First-principles data

| compound | functional | remark | barrier height from the separately adsorbed reactants [eV] |
|---|---|---|---|
| reaction Rh(Cp)* + O* → Rh* + cyclo[CH(O)CHCHCHCH]* on Rh(211) | rev-vdW-DF2 | this method missed its lab check; the saddle is only one stage's, and another may be higher; a much lower path may exist; DFT didn't follow the whole path | 2.28 |
| CH$_{3}$CO* + O* → CH$_{2}$CO* + OH* on Ir(211) | optB88-vdW//rev-vdW-DF2 | the same calculation in rev-vdW-DF2 missed its lab check; the barrier may be too low, as DFT didn't follow the whole path | 1.59 |
| NH$_{2}$* + O* → NH* + OH* on Mo(110) | RPBE//rev-vdW-DF2 | - | 1.13 |
| the reaction Al(CH3)3F* + RuF4* → Al(CH3)2F* + Ru(CH3)F4* on Ru(0001) | rev-vdW-DF2 | this method missed its lab check; a bond is so stretched that an adsorbate may be little more than its pieces; a pose with a barely broken bond is lower; the path may not begin at the reactant's pose; only an estimate, as no saddle converged; a reactant or product has no intact minimum; further bonds break past the saddle | 1.42 |